Computed values

Task: estimate the r²SCAN result for antipolar orthorhombic (Pbca) Hf0.5Zr0.5O2 with Yb on 18.8% of the cation sites and compensating vacancies on 4.69% of the O sites (stress-free, one quasi-random Hf13Zr13Yb6O61 cell) (remark: not checked against measurements; a more distorted form of the stress-free antipolar phase is lower).
Answer: shortest edge of the pseudocubic cell 5.102 Å, middle edge of the pseudocubic cell 5.144 Å and longest edge of the pseudocubic cell 5.224 Å

Task: estimate the HSE06-D3(BJ)//r2SCAN+rVV10 result for the etch step (*Si)3SiBr + H2O(g) → (*Si)2SiBr(OH) + *SiH (H2O breaking the Si-Si back bond) on Br/Si(111) at a coverage of one Br on every top-layer Si atom (1.15 nm² cell) (remark: r2SCAN+rVV10 missed its lab check on barriers; a higher saddle may lie on the way).
Answer: activation barrier (from the adsorbed state) 2.83 eV, transition-state energy (relative to the separated reactants) 2.76 eV, reverse barrier 1.91 eV and overall barrier (largest rise from any state to a later one) 2.83 eV

Task: estimate the r2SCAN+rVV10 result for the reaction Al (adatom) + In (top layer) → Al (top layer) + In (adatom) (an adatom's exchange into the top layer) on clean InP(110) surface (1.47 nm² cell) (remark: not checked against measurements).
Answer: activation barrier 0.81 eV and reverse barrier (from an intermediate) 1.75 eV

Task: estimate the r²SCAN result for monoclinic P21/c HfO2 with 6.25% cation-site Be doping and 3.12% of O sites vacant for charge compensation (stress-free, one quasi-random Hf30Be2O62 cell) (remark: not checked against measurements).
Answer: mean optical permittivity 4.38

Task: estimate the scalar-relativistic r2SCAN result for an isolated neutral Li–Ni atom pair (lowest electronic state found, classical scattering by the repulsive part of the potential, Ni striking Li at rest, by laboratory energy) (remark: not checked against measurements).
Answer: nuclear stopping cross section (at 946 eV) 253 eV Å², nuclear stopping cross section (at 2837 eV) 391 eV Å², nuclear stopping cross section (at 9457 eV) 538 eV Å² and nuclear stopping cross section (at 28372 eV) 625 eV Å²

Task: estimate the harmonic transition-state theory on RPBE//rev-vdW-DF2 result for CH3CH2CH2C(ads) → CH3CH2CHC(ads) + H(ads) on IrAl(110) with mixed Al/Ir termination.
Answer: log10 of the forward rate constant in s⁻¹ (200 °C) 3.5, log10 of the forward rate constant in s⁻¹ (300 °C) 5.0, log10 of the forward rate constant in s⁻¹ (400 °C) 6.1 and log10 of the backward rate constant in s⁻¹ (300 °C, per site at unit coverages) 3.6

Task: estimate the LAK on r2SCAN geometries result for an O atom (bonded to 1 In, 2 Ga and 1 Zn; to 2 Ga and 1 Zn without the defect; 3.07 Å from the defect) at an O vacancy (charge +2; the missing O was bonded to 2 In, 1 Ga and 1 Zn; nearest metals Zn at 2.0 Å, In at 2.3 Å, In at 2.4 Å, Ga at 2.5 Å and Ga at 2.7 Å) in a-InGaZnO (In:Ga:Zn = 4:2:3) (remark: such values missed their lab check; a learned potential made the glass).
Answer: quadrupole coupling C_Q of ¹⁷O 4.51 MHz

Q: What does transition-state theory with Eckart tunneling on PW6B95-D3(BJ)//ωB97X-D3(BJ) give for the gas-phase abstraction Ru(cymene)(chd) + H → Ru(cyclo[CH2CHCHCHCHCH])(cymene) + H2 (chd: 1,3-cyclohexadiene, cymene: p-cymene) (remark: not checked against measurements)?
A: The log10 of the rate constant in cm³ molecule⁻¹ s⁻¹ (100 °C, high-pressure limit) is -11.7, the log10 of the rate constant in cm³ molecule⁻¹ s⁻¹ (200 °C, high-pressure limit) is -11.6, the log10 of the rate constant in cm³ molecule⁻¹ s⁻¹ (300 °C, high-pressure limit) is -11.4 and the log10 of the rate constant in cm³ molecule⁻¹ s⁻¹ (400 °C, high-pressure limit) is -11.3.